Computed values

GaTaO4 [C2/m], (110) surface, 7.2 Å film by HSE12s -> electron affinity 2.79 eV
orthorhombic ordered Cd2Zr0.5Ti0.5O4 [P2221, orthorhombic] by DFT (LDA) (remark: doubtful: it includes the strain energy of another functional's geometry) -> energy of mixing from Cd2TiO4 and Cd2ZrO4 in the P4322 structure 3.428 meV/atom
K2MnI5 [I4mm], (100) surface, 8.3 Å film by HISS -> magnetic moment 0.50 μB/atom
hexagonal intermetallic ZrRhGa [P-62m, hexagonal], Sc(Zr), 16.7% Sc doping by LDA (VWN) (remark: doubtful: the cell's symmetry or starting geometry may have kept it from a lower structure) -> density of states within about 0.4 eV of the Fermi level 0.633 states/eV per atom